DFT results

Crystal  Case  Method  Remark  Reaction energy per added molecule (from 0 to 0.7 per nm²) [eV]  Reaction energy per added molecule (from 0.7 to 1.3 per nm²) [eV]
clean (110) facet of W  inhibitor layer of trimethylamine (bound by NMe3 → C3H8N* + ½ H2), simulation cell cross-section 1.48 nm²  optB88-vdW//r2SCAN+rVV10  r2SCAN+rVV10 missed its lab check on layers' densities and losses  -1.27  -1.12